First-principles data

crystal & symmetry & functional & result \\
\hline
tetragonal IrPt$_{3}$ & P4/mmm, tetragonal & PET-OMAD-S (machine-learned potential) & arithmetic mean of the Voigt and Reuss shear moduli 93.95 GPa; VRH-averaged elastic modulus E 253.9 GPa; second-order elastic constant C$_{11}$ 416.1 GPa; second-order elastic constant C$_{12}$ 203.3 GPa; second-order elastic constant C$_{13}$ 239.7 GPa; second-order elastic constant C$_{33}$ 368.6 GPa \\
TiAgCo4 & F-43m & MACE-MPA-0 (machine-learned potential) & arithmetic mean of the Voigt and Reuss shear moduli 70.77 GPa; VRH-averaged elastic modulus E 187.3 GPa; second-order elastic constant C$_{11}$ 253.3 GPa; second-order elastic constant C$_{12}$ 138.0 GPa; second-order elastic constant C$_{44}$ 81.19 GPa; Poisson's ratio (Hill) 0.323 \\